First-principles data

DFT (r2SCAN) predicts that Ca₃Mg₃Sr (space group No. 65) has a R(450 nm) of 52 %, a R(550 nm) of 59 %, a R(633 nm) of 69 % and a R(650 nm) of 71 %. DFT (r2SCAN) predicts that Ag₃In (space group No. 59) has an ε″ (interband, 0.5 eV) of 83, an ε″ (interband, 0.75 eV) of 34, an ε″ (interband, 1 eV) of 15, an ε″ (interband, 1.25 eV) of 7.8, an ε″ (interband, 1.5 eV) of 5.7 and an ε″ (interband, 2 eV) of 4.4. r2SCAN+U shifted to the HSE06 gap predicts that CrHO₈Se₃ (space group No. 62) has an index of refraction for a-polarized light (589 nm) of 1.81, a refractive index along the b axis at 589 nm of 1.92 and a refractive index along the c axis at 589 nm of 1.83. DFT (r2SCAN) gives As₄BeGe₂Zn (space group No. 121) a modulus of the zinc nuclear quadrupole coupling e²Qq/h of 2.30 MHz, a highest-frequency Zn NQR line of 0.689 MHz, an EFG tensor eigenvalue Vzz for Ge of -0.44 ×10²¹ V/m², an EFG asymmetry (Ge) of 0.00, a modulus of the germanium nuclear quadrupole coupling e²Qq/h of 2.07 MHz and a highest-frequency Ge NQR line of 0.346 MHz. hybrid DFT (HSE06) predicts that AcC₂KN₄ (space group No. 97) has a calculated bandgap energy of 4.51 eV. DFT (r2SCAN) gives cubic double perovskite barium yttrium ruthenate a rigidity modulus of 83.7 GPa, a tensile modulus of 212 GPa, a Poisson ratio of 0.26, a crystal density of 6.40 g/cc, a bulk modulus of 149 GPa and an elastic anisotropy index Aᵁ of 0.30. DFT (r2SCAN) gives AgNbS₄ (space group No. 1) a calculated smallest direct band-gap energy Eg,dir of 1.44 eV. r2SCAN+rVV10 gives PdRb₂S₄W (space group No. 70) an average Bader volume of Rb of 28.4 Å^3, an average Bader volume of Pd of 21.0 Å^3, an average Bader volume of W of 14.9 Å^3 and an average Bader volume of S of 31.0 Å^3. DFT (r2SCAN) predicts that V13Ga3 (space group Amm2) has a largest sphere-integrated spin magnetic moment of 1.47 μ_B. DFT (r2SCAN) predicts that Ni₃Sr₂ (space group No. 64) has a R(450 nm) of 51 %, a R(550 nm) of 53 %, a R(633 nm) of 55 % and a R(650 nm) of 55 %. DFT (r2SCAN) gives H₇TaYb (space group No. 11) a mean net atomic charge of Yb from Bader analysis of 1.65 e, a mean net atomic charge of Ta from Bader analysis of 1.99 e and a mean net atomic charge of H from Bader analysis of -0.52 e. r2SCAN+rVV10 predicts that K2AuNbSe4 (space group Fddd) has a cell volume per atom of 29.3 Å^3/atom.